| Formula | Symmetry | Method | Nearest neighbours (Ag–Ag) [Å] | Nearest neighbours (Ag–Ga) [Å] |
|---|---|---|---|---|
| cubic Ag₇Ga | Fm3̄m | r²SCAN | 2.89 | 2.89 |